Relaxed structures from a DFT study of N(CH3)2 adsorbed on Si-terminated tetragonal MoSi2(112) precovered with 1.2 N(CH3)2 per nm²

They can include metastable forms and reference structures, such as a clean host or a free molecule. Learned potentials proposed many of the starting structures, and made any amorphous part.

A slab (C6H18Mo32N3Si80), relaxed in rev-vdW-DF2 with the first 64 atoms held:
139
Lattice="12.8556 0 0 -0.0108 12.8556 0 0 0 25" pbc="T T F"
Si 0.033 0.033 6
Si 6.461 0.033 6
Si 3.244 3.247 6
Si 9.672 3.247 6
Si 0.028 6.461 6
Si 6.456 6.461 6
Si 3.239 9.675 6
Si 9.667 9.675 6
Si 4.03 0.817 6.673
Si 10.458 0.817 6.673
Si 0.814 4.031 6.673
Si 7.242 4.031 6.673
Si 4.025 7.245 6.673
Si 10.453 7.245 6.673
Si 0.808 10.459 6.673
Si 7.236 10.459 6.673
Mo 1.63 1.631 7.321
Mo 8.058 1.631 7.321
Mo 4.841 4.845 7.321
Mo 11.269 4.845 7.321
Mo 1.624 8.059 7.321
Mo 8.052 8.059 7.321
Mo 4.836 11.273 7.321
Mo 11.263 11.273 7.321
Si 5.657 2.445 7.968
Si 12.085 2.445 7.968
Si 2.44 5.659 7.968
Si 8.868 5.659 7.968
Si 5.652 8.873 7.968
Si 12.079 8.873 7.968
Si 2.435 12.087 7.968
Si 8.863 12.087 7.968
Si 0.015 0.015 8.641
Si 6.443 0.015 8.641
Si 3.226 3.229 8.641
Si 9.654 3.229 8.641
Si 0.01 6.443 8.641
Si 6.438 6.443 8.641
Si 3.221 9.657 8.641
Si 9.649 9.657 8.641
Mo 4.042 0.829 9.289
Mo 10.47 0.829 9.289
Mo 0.826 4.043 9.289
Mo 7.253 4.043 9.289
Mo 4.037 7.257 9.289
Mo 10.465 7.257 9.289
Mo 0.82 10.471 9.289
Mo 7.248 10.471 9.289
Si 1.642 1.643 9.937
Si 8.069 1.643 9.937
Si 4.853 4.857 9.937
Si 11.281 4.857 9.937
Si 1.636 8.071 9.937
Si 8.064 8.071 9.937
Si 4.847 11.285 9.937
Si 11.275 11.285 9.937
Si 5.639 2.427 10.609
Si 12.066 2.427 10.609
Si 2.422 5.641 10.609
Si 8.85 5.641 10.609
Si 5.633 8.855 10.609
Si 12.061 8.855 10.609
Si 2.417 12.069 10.609
Si 8.845 12.069 10.609
Mo 3.235 3.232 11.25
Mo 0.012 6.453 11.25
Mo 0.016 0.023 11.253
Mo 6.45 0.021 11.257
Mo 9.662 3.231 11.253
Mo 6.44 6.452 11.252
Mo 3.231 9.661 11.252
Mo 9.654 9.665 11.253
Si 10.457 0.812 11.844
Si 0.808 4.019 11.838
Si 7.235 4.021 11.842
Si 7.238 10.443 11.84
Si 0.797 10.452 11.842
Si 4.023 0.814 11.854
Si 4.02 7.242 11.851
Si 10.446 7.239 11.854
Si 8.058 1.638 12.73
Si 4.827 11.292 12.747
Si 11.265 11.274 12.743
Si 1.633 1.635 12.764
Si 4.838 4.859 12.75
Si 11.265 4.861 12.757
Si 1.637 8.061 12.754
Si 8.062 8.065 12.772
Mo 5.611 2.402 13.175
Mo 12.045 2.408 13.175
Mo 2.409 5.629 13.152
Mo 8.834 5.625 13.152
Mo 5.603 8.826 13.18
Mo 12.036 8.828 13.173
Mo 8.825 12.05 13.166
Mo 2.4 12.055 13.152
Si 3.226 3.253 13.834
Si 9.649 3.258 13.85
Si 0.009 6.48 13.841
Si 6.445 6.474 13.843
Si 3.241 9.675 13.843
Si 9.646 9.671 13.843
Si 0.026 0.02 13.851
Si 6.431 0.06 13.851
Si 10.372 0.804 14.318
Si 7.133 4.042 14.296
Si 0.712 4.066 14.295
Si 0.784 10.386 14.297
Si 7.066 10.512 14.295
Si 3.874 0.821 14.498
Si 3.936 7.19 14.492
Si 10.323 7.228 14.496
N 3.907 0.825 16.229
N 3.957 7.2 16.224
N 10.36 7.224 16.227
H 5.208 2.474 16.373
H 2.5 5.691 16.377
H 8.927 5.694 16.385
H 5.422 8.705 16.366
H 11.795 8.76 16.365
H 2.596 12.035 16.382
C 4.711 1.739 17.021
C 3.118 6.326 17.026
C 9.542 6.335 17.032
C 4.808 8.068 17.017
C 11.206 8.101 17.018
C 3.19 12.694 17.029
H 5.492 1.194 17.586
H 11.908 7.515 17.642
H 3.9 12.07 17.606
H 2.52 0.33 17.749
H 3.735 5.67 17.672
H 10.172 5.685 17.669
H 2.448 6.913 17.682
H 8.868 6.91 17.696
H 5.485 7.474 17.662
H 4.202 8.722 17.674
H 10.597 8.732 17.694
H 4.08 2.281 17.751
